{"formula": "near-interface Ge dangling bond backed by three Ge, GeO2 on Ge(111)", "case": "0.9 Å into the Ge from interface 2, total charge 0, reaction: Ge• + H2 → Ge-H + H", "xc": "LC-ωPBE", "remark": "one path at one site in one model; the released atom ends up bonded, not free; not checked against measurements", "activation energy of the forward reaction [eV]": 1.27, "reverse barrier [eV]": 0.80, "reaction energy [eV]": 0.47}
{"formula": "SiO2 on (001)-oriented Si (structure model 3)", "case": "Si dangling bond (backed by three Si, a centre of the Pb family) near the interface, 0.9 Å into the Si from interface 1, total charge 0, reaction: Si-H + NH3 → Si-NH2 + H2", "xc": "DFT-HSE06", "remark": "one path at one site in one model; not checked against measurements", "activation energy of the forward reaction [eV]": 1.30, "reverse barrier [eV]": 1.06, "reaction energy [eV]": 0.24}
{"formula": "a Si dangling bond (backed by two N and one O) near the interface of Si4O5N2 on Si(001)", "case": "1.9 Å into the amorphous Si4O5N2 from interface 1, total charge 0, reaction: Si-Cl + H2O → Si-OH + HCl", "xc": "DFT-HSE06", "remark": "one path at one site in one model; more than one step, with one saddle converged; not checked against measurements", "activation energy of the forward reaction [eV]": 1.77, "reverse barrier [eV]": 2.11}
{"formula": "an O vacancy near the interface of SiO2 on the polar faces of Al0.25Ga0.75N", "case": "5.9 Å into the amorphous SiO2 from interface 1, the metal face, (0001), of Al0.25Ga0.75N against SiO2, total charge 0, reaction: among the atoms of Si-Si + a free H atom, a step that forms Si-H", "xc": "DFT-HSE06", "remark": "one path at one site in one model; a more direct path may be much lower; the start was held apart, and is no minimum; a doubtful saddle; no saddle lies above both ends; not checked against measurements", "activation energy of the forward reaction [eV]": 0.00}
{"formula": "an O vacancy near the interface of SiO2 on Si0.5Ge0.5(001) strained to Si", "case": "0.9 Å into the Si0.5Ge0.5 from interface 1, total charge 0, reaction: Si-Si + HF → Si-F + H-Si", "xc": "DFT-HSE06", "remark": "one path at one site in one model; the reactants have a lower arrangement; not checked against measurements", "activation energy of the forward reaction [eV]": 0.78, "reaction energy [eV]": -1.62}
{"formula": "regular Si-N bond adjacent to the Si3N4/Si(001) interface", "case": "0.5 Å into the Si from interface 1, total charge 0, reaction: among the atoms of Si-N + HF, a step that breaks F-H and forms Si-F and N-H", "xc": "DFT-HSE06", "remark": "one path at one site in one model; a more direct path may be much lower; not checked against measurements", "activation energy of the forward reaction [eV]": 0.57, "reverse barrier [eV]": 0.69}
{"formula": "a regular Si-O bond near the interface of SiO2 on the polar faces of 4H-SiC (model 3)", "case": "0.2 Å into the amorphous SiO2 from interface 1, the Si face, (0001), of 4H-SiC against SiO2, total charge 0, reaction: Si-O + H2 → Si-H + H-O", "xc": "RPBE", "remark": "one path at one site in one model; not checked against measurements", "activation energy of the forward reaction [eV]": 1.93, "reverse barrier [eV]": 1.91, "reaction energy [eV]": 0.02}
{"formula": "an As dangling bond (backed by one As, one Ga and one In) near the interface of Al2O3 on As-terminated In0.5Ga0.5As(001)", "case": "1.4 Å into the In0.5Ga0.5As from interface 2, the lower As-terminated (001) face of In0.5Ga0.5As against Al2O3, total charge 0, reaction: among the atoms of As-Cl + H2O, a step that breaks As-Cl, Al-O, Al-O and O-H and forms As-O, O-H, O-Al, Al-Cl and Al-O", "xc": "r²SCAN+rVV10", "remark": "one path at one site in one model; a more direct path may be much lower; an end point may not be fully relaxed; more than one step, with one saddle converged; the path dips below its start; not checked against measurements", "activation energy of the forward reaction [eV]": 1.79}
{"formula": "O vacancy near the interface of the (001) face of monoclinic HfO2 on amorphous SiO2", "case": "2.2 Å into the amorphous SiO2 from interface 1, total charge 0, reaction: among the atoms of Si-Si + NH3, a step that breaks Si-Si and N-H and forms Hf-O, Hf-N, Hf-O, Si-O and Si-H", "xc": "r²SCAN+rVV10", "remark": "one path at one site in one model; a more direct path may be much lower; not checked against measurements", "activation energy of the forward reaction [eV]": 0.77, "reverse barrier [eV]": 3.08}
{"formula": "a Ge dangling bond (backed by two Ge and one O) near the interface of Al2O3 on Ge(001)", "case": "0.3 Å into the Ge from interface 2, the lower (001) face of Ge against Al2O3, total charge 0, reaction: Ge-H + HF → Ge-F + H2", "xc": "HISS", "remark": "one path at one site in one model; the reactants have a lower arrangement; not checked against measurements", "activation energy of the forward reaction [eV]": 1.53}
{"formula": "O dangling bond (backed by one Si) near the interface of SiO2 on pseudomorphically strained Si0.75Ge0.25(110) lattice-matched to Si", "case": "5.7 Å into the amorphous SiO2 from interface 1, total charge 0, reaction: O-H + H′2 → O-H′ + HH′", "xc": "DFT-r2SCAN", "remark": "one path at one site in one model; the same calculation in HSE06 missed its lab check", "activation energy of the forward reaction [eV]": 2.73, "reverse barrier [eV]": 2.73, "reaction energy [eV]": 0.00}
{"formula": "regular Si-O bond near the interface of HfO2/nitrided SiO2 on Si(001)", "case": "1.4 Å into the amorphous SiO2 from interface 2, the first interface of SiO2 with HfO2, total charge 0, reaction: Si-O + H2O → Si-OH + H-O", "xc": "DFT-r2SCAN", "remark": "one path at one site in one model; the reactants have a lower arrangement; not checked against measurements", "activation energy of the forward reaction [eV]": 1.04, "reaction energy [eV]": 0.63}